[HSE] Pd5Pt4Zn4 in #87, (110) facet, 20.5 Å thick: workfunction = 4.90 eV
[HSE] GeNi3Se4 in #121, (100) facet, 13.4 Å thick: workfunction = 5.00 eV